Calculated properties

Compound  Space group  Case  Theory  Remark  Result  expt.
K2AgVSe4  Fddd  -  r²SCAN+rVV10  -  energy of formation -0.99 eV per atom  -
ThScGe4  Amm2  (111) surface  DFT-r2SCAN  -  surface energy 0.95 J/m²  -
PdPtCu  C2/m  (13-1) surface  DFT-r2SCAN  -  surface energy 1.65 J/m²  -
PdCdTe  F-43m  -  DFT-PBE  -  energy of formation -0.34 eV per atom  -
Cu₂YRbSb₂  P-3m1  -  DFT-r2SCAN  -  energy of formation -0.66 eV per atom  -
NaCl-type lanthanum bismuthide  -  -  r²SCAN+rVV10  -  energy of formation -1.30 eV per atom  formation enthalpy = -53 kcal/mol (NaCl type)
Na3PO4  P-421c  -  DFT-r2SCAN  -  energy of formation -2.33 eV per atom  Na3PO4 (tetragonal, P-421c): formation enthalpy = -1917 kJ/mol (298 K)
lithium hexafluoroarsenate  R-3  -  r²SCAN+rVV10  -  theoretical band gap 6.74 eV  -
DyLiSe₂  R-3m  -  DFT-HSE06  4f levels left out  theoretical band gap 2.34 eV  -
CrB-type YbSi  -  (111) face  r²SCAN+rVV10  -  surface energy 1.15 J/m²  -
Sr2CaTeO6  I4/m  -  DFT-r2SCAN  -  density 5.24 g/cm³; energy above competing phases 12 meV/atom; cohesive energy 5.10 eV/atom  -
TlGaF6  Pmmm  -  optB86b-vdW  -  volume 12.0 Å³ per atom  -
Tl2SnO3  C2/m  -  vdW-DF-cx  -  net moment 0.00 μB per atom  -
Nb₂BaCs₂O₇  C2/m  -  DFT-r2SCAN  -  energy of formation -2.83 eV per atom  -
Re₄AgLi₃O₈F₁₆  P1  -  r²SCAN+rVV10  -  net moment 0.00 μB per atom  -
Ca3Zr2Ta2N8  C2/m  -  DFT-HSE06  -  theoretical least direct gap 1.93 eV  -
ScIr3B  Pm-3m  -  DFT-r2SCAN  -  density 15.05 g/cm³; energy above competing phases 92 meV/atom; cohesive energy 7.02 eV/atom; states at Fermi level 0.42 per eV per atom  -
alpha-lithium gallium oxide  -  -  r²SCAN+rVV10  -  density 5.18 g/cm³; energy above competing phases 18 meV/atom; cohesive energy 4.82 eV/atom  LiGaO2 (orthorhombic, class 2mm, Pna21): density = 4.19 g/cm³
Nb3Sb  Pm-3n  -  DFT-r2SCAN  -  net moment 0.00 μB per atom  -
Mg₂Sc  P-3m1  -  DFT-PBE  -  net moment 0.13 μB per atom  -
HfO2: polar orthorhombic HfO2 with 1 O, 1 Si, 1 Y and 1 H added, and 2 Hf removed, in charge state −2, structure a1ccf3  -  -  Ours   (PBEsol)  -  energy from the start -0.29 eV  -
Ba2HfSiO6  Fm-3m  -  DFT-r2SCAN  -  volume 12.4 Å³ per atom  -
PbZn4Sn3O12  R3  -  DD-r²SCANH with spin-orbit coupling  -  theoretical band gap 3.19 eV  -
EuScBi  I4/mmm  -  r²SCAN+rVV10  -  largest atomic moment 6.98 μB; magnetisation 1.06 T; size of the spin polarisation at Fermi level 76 %; lead of parallel spins over the best other order 70 meV per magnetic atom  -